Simulation summary

orthorhombic Nb3C (Pmmn), dilute Tc impurity | DFT-r2SCAN | E_sol(Tc_Nb): 0.25 eV | solution energy of Tc on the Nb site at saturation: 1.22 eV | misfit volume of substitutional technetium on the niobium sublattice: -4.5 Å^3
tetragonal Cu2TiZr3 (P4mm), (001)-oriented surface | DFT-r2SCAN | E_surf: 1.69 J/m2
hexagonal InGdO3 (P63/mmc) | DFT-r2SCAN | formation energy per atom: -2.77 eV per atom
triclinic V5Mg8O16 (P-1) | DFT-r2SCAN | total magnetic moment per atom: 0.00 μB per atom
tetragonal InNi2Sc2 (P4/mbm) | DFT-r2SCAN | mean atomic volume: 16.9 A^3/atom
monoclinic Ga3CuZr3 (C2/m), (001)-oriented surface | RPA, on RPBE's structures | CO adsorption energy (RPA): -1.16 eV
IrGeAs (P21/c) | DFT-r2SCAN | mean atomic volume: 17.1 A^3/atom
monoclinic Zn7Au2Cu2 (C2/m) | DFT-r2SCAN | mean atomic volume: 14.5 A^3/atom
triclinic ReCd16Si15N32 (P1) | DFT-r2SCAN | formation energy per atom: -0.64 eV per atom
rhombohedral HfZnF6 (R-3), (01-12)-oriented surface | r²SCAN+rVV10 | E_vac − E_CBM (semilocal DFT): 3.23 eV | ionisation potential from a semi-local functional: 10.07 eV
cubic ZrLa3O (Pm-3m) | DFT-PBEsol | D_calc: 6.95 g/cm³ | energy relative to competing phases: 91 meV per atom | N(E_F): 1.02 per eV per atom
trigonal GaTlS (P31m) | r²SCAN+rVV10 | formation energy per atom: -0.36 eV per atom
rhombohedral NbCaN2 (R-3m) | DFT-PBEsol | modulus of rigidity: 148 GPa | Young's modulus: 359 GPa
rhombohedral RuSn15Mg16O48 (R3) | r²SCANh | formation energy per atom: -2.28 eV per atom
monoclinic InRb3O3 (P21/c) | DFT-HSE06 | calculated minimum vertical gap between the valence and conduction bands: 3.49 eV | calculated E_g^SOC: 3.47 eV
orthorhombic AlYN2 (Pmc21) | DFT-r2SCAN | D_calc: 4.32 g/cm³ | energy relative to competing phases: 234 meV per atom | cohesive energy per atom: 5.88 eV per atom